Au3In2Sn, (010) film, about 8 Å thick (on the ordered crystal's own axes), with Sb for the outermost In by HSE06 → E$_{vac}$ − E$_{F}$ 4.46 eV
Sc$_{3}$Ni$_{8}$Sn (Cm), neutral Sc$_{\mathrm{Ni}}$ defect (site 2 of 4), 36-atom cell, μ$_{i}$ = μ$_{i}$(pure element) by r2SCAN+rVV10 → defect formation energy 1.35 eV
Cu$_{6}$ZnGa (P$\bar{6}$m2), Au$_{\mathrm{Cu}}$ defect (site 1 of 2), substitution level 1/18 by v2-sregTM → electronic density of states near the Fermi level (within about 0.4 eV) 0.292 states/eV per atom
RhNiAl$_{2}$, thin film exposing the (110) face, ca. 12 Å thick by GGA-PBEsol → E$_{vac}$ − E$_{F}$ 4.89 eV